Computed values

* P4/nmm SrHCl(001) on P-43m Cu3VSe4(100): r²SCAN+rVV10 work per unit area to separate the interface into two free surfaces 0.32 J/m2, interface dipole -0.71 eV
* RbTlHg2Br8 (P-1): r²SCAN+rVV10 electric field gradient (EFG) V_zz at mercury nuclei -33.7 ×10²¹ V/m², EFG asymmetry parameter η at the Hg site 0.66, Hg quadrupolar coupling constant C_Q (absolute value) 316 MHz, Hg NQR frequency ν_NQR (highest line) 169 MHz